Bi₂RuFeO₆ (R3) by DFT (PBE) (remark: doubtful) => spin polarisation in the vicinity of the Fermi level 28.70 %
ErZn₅ (P6/mmm), -1.5% [0001] uniaxial strain by DFT (PBEsol) => spin polarisation in the vicinity of the Fermi level -88.76 %, maximum spin magnetic moment on a single atom 2.418 Bohr magnetons